Simulation summary

## Pr₅Si₄ in #92
r2SCAN meta-GGA results
theoretical density: 5.56 g cm⁻³
energy relative to competing phases: -1 meV/atom
D(E_F): 0.69 per eV per atom
lab value: density 5.829 g/cm³ (X-ray)